[PBE0] ZnPbCs2F6 in P-3m1: theoretical band gap = 6.42 eV